Pd8W (space group I4/mmm, tetragonal)
functional: r2SCAN
density of states N(E) averaged over approximately EF ± 0.2 eV: 0.719 states/eV per atom

Sc2FeAg (space group P4/mmm), (110) surface, 8.8 Å film
functional: rMS-RPBEl
remark: doubtful
density of states N(E) averaged over approximately EF ± 0.2 eV: 0.877 states/eV per atom

(11-20) Co3Ni2Pd surface (space group P3m1, trigonal), film thickness 5.1 Å
functional: SOGGA
density of states N(E) averaged over approximately EF ± 0.2 eV: 1.311 states/eV per atom
spin polarisation in the vicinity of the Fermi level: -76.68 %
maximum atom-resolved spin moment: 1.970 μ_B

(010) Mo8Ti surface (space group C2/m, monoclinic), film thickness 8.8 Å
functional: N12
density of states N(E) averaged over approximately EF ± 0.2 eV: 0.908 states/eV per atom

(110) GaHfSc2 surface (space group P4/mmm, tetragonal), film thickness 4.5 Å
functional: r2SCAN+SOC
density of states N(E) averaged over approximately EF ± 0.2 eV: 0.916 states/eV per atom

(001) Ca2GaPd6 surface (space group C2/m, monoclinic), film thickness 17.6 Å
functional: LDA
density of states N(E) averaged over approximately EF ± 0.2 eV: 0.409 states/eV per atom

Mn3MoTi2 (space group P4/mmm, tetragonal)
functional: PBEsol
density of states N(E) averaged over approximately EF ± 0.2 eV: 0.667 states/eV per atom
spin polarisation in the vicinity of the Fermi level: -22.53 %
Hill shear modulus: 93.76 GPa
VRH-averaged elastic modulus E: 246.8 GPa
C11: 418.8 GPa
C12: 132.4 GPa

(11-20) Nb2Ru3Ti surface (space group P-3m1, trigonal), film thickness 6.6 Å
functional: AM05
density of states N(E) averaged over approximately EF ± 0.2 eV: 0.748 states/eV per atom

(001) Ga3La surface (space group C2/m, monoclinic), film thickness 6.9 Å
functional: r2SCAN+D4
density of states N(E) averaged over approximately EF ± 0.2 eV: 0.622 states/eV per atom

CuPt3 (space group P4/mmm, tetragonal)
functional: vdW-DF2
density of states N(E) averaged over approximately EF ± 0.2 eV: 1.390 states/eV per atom
mean Fermi velocity ⟨vF⟩: 3.314 10⁵ m/s

Mg5Sb (space group Cmmm, orthorhombic)
functional: r2SCAN+D3(BJ)
density of states N(E) averaged over approximately EF ± 0.2 eV: 0.372 states/eV per atom

Fe5Ir (space group Cmmm, orthorhombic)
functional: PBEsol+SOC
density of states N(E) averaged over approximately EF ± 0.2 eV: 0.921 states/eV per atom
maximum atom-resolved spin moment: 2.478 μ_B
magnitude of the largest atomic orbital magnetic moment: 0.091 μ_B

(001) rocksalt AsSc surface, film thickness 16.2 Å
functional: r2SCAN+SOC
density of states N(E) averaged over approximately EF ± 0.2 eV: 0.089 states/eV per atom

Co2FeNi2Pt3 (space group P4mm, tetragonal)
functional: PBEsol
density of states N(E) averaged over approximately EF ± 0.2 eV: 1.248 states/eV per atom
spin polarisation in the vicinity of the Fermi level: -54.34 %
Hill shear modulus: 91.06 GPa
VRH-averaged elastic modulus E: 242.8 GPa
C11: 400.5 GPa
C12: 125.6 GPa

Mg5In2Ga (space group I4/mmm), (100) surface, 4.5 Å film
functional: r2SCAN
density of states N(E) averaged over approximately EF ± 0.2 eV: 0.380 states/eV per atom

(110) Fe2NbTi3 surface (space group P4/mmm, tetragonal), film thickness 8.3 Å
functional: HSE06
density of states N(E) averaged over approximately EF ± 0.2 eV: 0.643 states/eV per atom